Formula & Space group & Case & Functional & Remark & Result \\
\hline
the aqueous cleavage of the Si-N bond of Si(NH2)2-NH in the ring Si(NH2)2NH(SiH2NH) (a cluster model of silicon nitride) by OH⁻ & - & 3 further explicit waters, etchant at 1 mol/L, associative path & DLPNO-CCSD(T)/CBS//B3LYP-D4 plus ωB97M-V/SMD solvation & this method missed its lab check; the change with temperature is unreliable; ωB97M-V's Si-N barriers are far below those from measured etch rates & log10 of the reaction rate per bond in 1/s from the Eyring equation at 80 °C with 1 M etchant 2.3 \\
H-terminated Si(110) (one H per top-layer Si atom) & - & reaction Si-H* + MoO2Cl2 → Si-Cl* + MoHO2Cl, slab cell with a surface area of 1.25 nm² & r2SCAN+rVV10 & this method missed its lab check on barriers & activation barrier from the adsorbed state 1.34 eV; transition-state level, with the zero of energy at the separated reactants 0.99 eV \\
ZnInGaO4 & R3m & Bi on In's site & DD-RSH-CAM & - & nearest-neighbor Bi-O distance (charge state +2) 2.09 Å; Bi off-site displacement, q = +2 0.02 Å; nearest-neighbor Bi-O distance (charge state 0) 2.32 Å; Bi off-site displacement, q = 0 0.01 Å \\
single Pt atom on unsupported pristine monolayer hexagonal BN at 2% equibiaxial tensile strain & - & - & RPBE on r2SCAN+rVV10 geometries & not checked against measurements & permeation barrier across the sheet, referenced to the landing site 5.67 eV \\